DFT results

| compound | symmetry | case | method | remark | surface formation energy [J m⁻²] | observed |
|---|---|---|---|---|---|---|
| Pd2Ni3 | I4/mmm | (110) surface, 7.6 Å film | SevenNet-l3i5 (machine-learned potential) | - | 1.72 | - |
| (100)-oriented CdS5Zn4 surface | I-4m2 | 7.8 Å thick film | Stillinger-Weber (force field) | - | 1.12 | - |
| α-ZrSi | Pnma | (100) surface, 10.4 Å film | DFT-PBEsol | - | 2.58 | - |
| chalcopyrite MgSiP2 | I-42d | (110) surface, 8.1 Å film | DFT-PBE | - | 0.77 | - |
| (100)-oriented alpha-PbO2-type O2Sn surface | Pbcn | 7.2 Å thick film | PBE+rVV10L | doubtful: it includes the strain energy of another functional's geometry | 1.73 | - |
| (0001)-oriented hcp Au surface | P6_3/mmc | 17.0 Å thick film | EAM (force field) | - | 0.78 | Au (fcc, Fm-3m): mean surface energy 1.4 J/m² (solid surface tension) |
| (10-10)-oriented NiAs-type PV surface | - | 13.4 Å thick film | rev-vdW-DF2 | doubtful: it includes the strain energy of another functional's geometry | 1.96 | - |
| Nb2As3P | Cm | (010) surface, 8.3 Å film | r2SCAN+D3(BJ) | - | 2.05 | - |
| (111)-oriented fluorite-type CoSi2 surface | Fm-3m | 15.3 Å thick film | revPBE | doubtful: it includes the strain energy of another functional's geometry | 1.33 | - |
| (11-20)-oriented MoN2V surface | P-6m2 | 4.2 Å thick film | optB88-vdW | doubtful: it includes the strain energy of another functional's geometry | 2.84 | - |
| (010)-oriented O4TiZr surface | P2_1/m | 3.6 Å thick film | MACE-MPA-0 (machine-learned potential) | - | 0.49 | - |
| (100)-oriented BiNaY surface | I4/mmm | 9.6 Å thick film | DFT-PBE | doubtful: it includes the strain energy of another functional's geometry | 0.57 | - |
| (101)-oriented LaP2Ru2 surface | I4/mmm | 3.8 Å thick film | r2SCAN+rVV10 | doubtful: it includes the strain energy of another functional's geometry | 1.87 | - |
| Ti3Mo4 | C2/m | (110) surface, 12.7 Å film | optB88-vdW | doubtful: it includes the strain energy of another functional's geometry | 2.73 | - |
| (001)-oriented C49 Si2Ti surface | - | 7.1 Å thick film | DFT-PBE | doubtful: it includes the strain energy of another functional's geometry | 1.64 | - |
| (110)-oriented HfSiTa surface | Fmmm | 8.9 Å thick film | MACE-MPA-0 (machine-learned potential) | - | 2.04 | - |
| Mg6SiGe2 | Immm | (100) surface, 9.1 Å film | SevenNet-0+D3(BJ) (machine-learned potential) | - | 1.00 | - |
| (11-20)-oriented MoN surface | P6_3/mmc | 7.1 Å thick film | vdW-DF-cx | doubtful: it includes the strain energy of another functional's geometry | 3.02 | - |
| (10-10)-oriented C8Rb surface | P6/mmm | 17.2 Å thick film | DFT (LDA) | doubtful: it includes the strain energy of another functional's geometry | 2.93 | - |
| (11-20)-oriented S2Se2TeZn5 surface | R3m | 6.0 Å thick film | DFT-PBEsol | - | 0.37 | - |
| (11-20)-oriented BiMn2Sb surface | P-6m2 | 4.2 Å thick film | DFT-PBE | - | 0.61 | - |
| zinc-blende CdSe | F-43m | (110) surface, 10.9 Å film | DFT-PBE | - | 0.27 | - |
| Lu4S5O | C2 | (100) surface, 4.9 Å film | DFT-r2SCAN | - | 0.74 | - |
| (11-20)-oriented AlB2-type LuSi2 surface | - | 4.1 Å thick film | PET-OMat-S (machine-learned potential) | - | 0.88 | - |